First-principles data

Calculations on the reaction Co* + H(Me2amd)(g) → Co(Me2amd)* + 0.5 H2(g) (Me2amd = N,N'-dimethylacetamidinate) at the added Co atom (originally bonded to 3 Co) on Co(0001) with an adatom (1.31 nm² cell) with rev-vdW-DF2//r2SCAN+rVV10 (remark: not checked against measurements; a state may be metastable) yield a reaction energy of the ligand's uptake of -1.46 eV.
Calculations on an In atom (bonded to 5 O at 2.07 to 2.33 Å) in amorphous In2O3 (defect-free, quenched sample 1) with r2SCAN meta-GGA (remark: such values missed their lab check, which had only other elements; a learned potential made the glass) yield a quadrupole coupling C_Q of ¹¹⁵In of -246 MHz and a field-gradient asymmetry η of 0.88.
With rev-vdW-DF2, we obtain for the fragmentation of surface-bound Si₃H₈ into surface-bound SiH₃SiH₂ and SiH₃ on the silicon-terminated (101̄1) face of MoSi₂ in its hexagonal form (remark: this method missed its lab check; a lower path, on which other bonds change too, may exist; further bonds break past the saddle) an activation barrier from the adsorbed reactant of 1.07 eV and an energy of the transition state relative to the gas-phase reactant of 0.55 eV.
With r2SCAN+rVV10, we obtain for B3 (zinc blende) Al₀.₇₅Sc₀.₂₅N with compensating vacancy fractions of 4.17% on the cation site and 4.17% on the N site (σ = 0, single SQS configuration, Al₃₄Sc₁₂N₄₆) a lattice constant a of 4.472 Å.
With r2SCAN+rVV10 with HSE06 band edges, we obtain for nitrogen at an interstitial site in wurtzite cadmium monosulfide (remark: a lower state may be missing) a zero phonon line (hole capture at charge 0) of 1.36 eV, a relaxation energy (hole capture at charge 0) of 0.71 eV, a mean phonon energy (hole capture at charge 0) of 50 meV, a classical barrier to nonradiative capture (hole capture at charge 0) of 0.15 eV and an emission width at 300 K (hole capture at charge 0) of 0.51 eV.
Calculations on the band of the O-H stretch of weakly hydrogen-bonded OH bonded to Si (one mode per cell) at the reacting site before the step O-H* + Ru(EtCp)(dmpd) → O-Ru(EtCp)* + Hdmpd (dmpd = 2,4-dimethylpentadienyl) on OH-terminated α-cristobalite SiO₂(101) with 4.9 single Si-OH groups per nm² (A_cell = 1.6 nm²) with r2SCAN+rVV10 (remark: such values missed their lab check in r2SCAN+rVV10) yield a harmonic wavenumber of 3697 cm-1 and a harmonic wavenumber with D in place of H of 2693 cm-1.
Calculations on an O atom (bonded to 1 In, 1 Ga and 1 Zn; 2.77 Å from the defect) at an O vacancy holding one H (charge +1; as H on metal; the missing O was bonded to 1 In, 1 Ga and 1 Zn; nearest metals Ga at 2.0 Å, Zn at 2.0 Å, In at 2.5 Å, Zn at 3.2 Å and In at 3.4 Å) in amorphous InGaZnO₄ with HSE06 on r2SCAN geometries (remark: such values missed their lab check; a learned potential made the glass) yield a quadrupole coupling C_Q of ¹⁷O of 4.38 MHz.
Calculations on gaseous ReCp(CO)2(OH2) with PBE0-D3(BJ) yield a shortest Re-C distance (centre to ligand) of 1.885 Å, a longest Re-C distance (centre to ligand) of 2.318 Å, a Re-O distance (centre to ligand) of 2.247 Å, an intrinsic atomic orbital charge on the central Re of 0.59 e and a Bader charge on the central Re of 1.17 e.
Calculations on N(CH₃)₃* on Al-terminated RuAl(100) with optB88-vdW//rev-vdW-DF2 (remark: the same calculation in rev-vdW-DF2 missed its lab check) yield an adsorption energy (negative if bound) of -1.05 eV and a formation energy (against CH4(g), NH3(g) and H2(g)) of 1.56 eV.
Calculations on a C atom (in C9H10O2Ru; bonded to O and Ru) of reacted RuCpEt(CO)2 (inserted into a surface Si-N bond) on a-Si₃N₄ with 4.3 NH₂/nm² and 4.3 NH/nm² (surface coverage 0.86 nm⁻²) with r2SCAN on r2SCAN+rVV10 geometries (remark: one small patch, and a learned potential made the glass; the surface is metastable, as it has a lower form; other products may be lower) yield a Bader charge of C (ground state) of 0.90 e, a Bader charge of C (with the core hole, counting its charge) of 0.29 e and an adsorbate's gain of Bader electrons with the core hole (which overstates the charge transfer) of 0.17.
Calculations on gaseous Al(Me-amd) (name: (N,N'-dimethylacetamidinato)aluminium) with B2GP-PLYP-D3(BJ)//ωB97X-D3(BJ) (remark: not checked against measurements; the ion is at best metastable) yield an anion vertical detachment energy of 0.32 eV.
Calculations on copper at an interstitial site in rhombohedral moly disulfide (dopant-favourable growth limit, μ_Cu − μ_Cu(elemental) = 0 eV) with r2SCAN+rVV10 with HSE06 band edges + a hydrogenic model with r2SCAN's band mass (remark: a lower state may be missing; not checked against measurements) yield a formation energy with Fermi level at valence band top (charge 0) of 1.55 eV.